DFT results

Compound & Symmetry & System & Theory & Remark & Result \\
\hline
Ca2Ge & I4/mmm & neutral Ca vacancy, under +1.5% of biaxial strain in the (001) plane, 24-atom cell & DFT (PBE) & - & total magnetization of the cell 2 μB; largest on-site spin moment 0.193 μB \\
calcium fluoride (CaF$_2$) & Pnma & neutral V$_\text{F}$ (3-fold site), periodic cell with 24 atoms & DFT (PBEsol) & - & total magnetization of the cell 1 μB; largest on-site spin moment 0.035 μB \\
BiVO4 & Pbcn & neutral O vacancy (2-fold site), 48-atom cell & DFT (r2SCAN) & - & total magnetization of the cell 2 μB; largest on-site spin moment 0.711 μB \\
schafarzikite-type ZnSb$_2$O$_4$ & - & Al$_\text{Zn}$, on 1 of 4 sublattice sites & PBE0 & doubtful & total magnetization of the cell 0.000 μB; largest on-site spin moment 0.000 μB \\
BN & - & C$_\text{N}$ in a sheet, on 1 of 16 sublattice sites & DFT (r2SCAN) & - & total magnetization of the cell 1 μB; largest on-site spin moment 0.234 μB \\
HfZrTi2O8 & P2 & neutral Ti vacancy (site 2 of 2), 24-atom cell & DFT (PBEsol) & doubtful & total magnetization of the cell 2.004 μB \\
lead fluoride (PbF$_4$) & I4/mmm & neutral V$_\text{F}$ (1-fold site), periodic cell with 25 atoms & DFT (LDA) & - & total magnetization of the cell 0.926 μB; largest on-site spin moment 0.241 μB \\
cesium manganese antimonide (CsMnSb) & P4/nmm & Bi$_\text{Sb}$, on 1 of 8 sublattice sites & DFT (LDA) & - & total magnetization of the cell 0.000 μB; largest on-site spin moment 3.627 μB \\
ordered Ga$_{0.5}$Al$_{0.5}$N & Cm & Zn$_\text{Ga}$ (site 1 of 2), on 1 of 8 sublattice sites & DFT (PBE) & doubtful: the moment doesn't fit the electron count, so bands are partly filled on this k-mesh & total magnetization of the cell 0.608 μB; largest on-site spin moment 0.113 μB \\
ordered Zr$_{0.5}$Ti$_{0.5}$SnS$_4$ & P3m1 & In$_\text{Sn}$ (site 2 of 2), on 1 of 6 sublattice sites & DFT (LDA) & doubtful: the moment doesn't fit the electron count, so bands are partly filled on this k-mesh & total magnetization of the cell 0.783 μB; largest on-site spin moment 0.107 μB \\
ordered Hf$_{0.75}$Ti$_{0.25}$O$_2$ & I$\bar{4}$2m & neutral V$_\text{Hf}$ (8-fold site), periodic cell with 24 atoms & DFT (PBEsol) & doubtful & total magnetization of the cell 4.001 μB \\
lead chloride (PbCl$_2$) & Fm$\bar{3}$m & neutral Cu$_\text{i}$, periodic cell with 24 atoms & DFT (PBE) & - & total magnetization of the cell 0.999 μB; largest on-site spin moment 0.380 μB \\